Computed values

Formula & Method & Result \\
\hline
TiN(100) surface with one Ti atom 2.2 Å below it replaced by Ir & rev-vdW-DF2 & height of Ir above the clean surface's top atoms -2.03 Å; displacement of Ir from the lattice site 0.17 Å; distance from Ir to the nearest N 2.13 Å; distance from Ir to the nearest Ti 2.82 Å; Bader charge of Ir 0.66 e; largest displacement of a host atom 0.29 Å \\
substitutional Ir at a site 4.2 Å below the Ru(0001) surface & rev-vdW-DF2 & height of Ir above the clean surface's top atoms -4.20 Å; displacement of Ir from the lattice site 0.00 Å; distance from Ir to the nearest Ru 2.66 Å; Bader charge of Ir -0.37 e; largest displacement of a host atom 0.01 Å \\